| crystal | symmetry | functional | result |
|---|---|---|---|
| orthorhombic RuWCN | Pmn21, No. 31 | LAK | calculated VBM–CBM gap 0.00 eV |
| cubic SrAu4In | F-43m, No. 216 | DFT-r2SCAN | cell volume per atom 21.3 Å³ per atom |